Calculated properties

r2SCAN meta-GGA predicts that Ac2Ge3O9 (space group I23) has a density of 7.32 g/cm³, an energy above competing phases of 76 meV/atom and a cohesive energy of 5.67 eV/atom.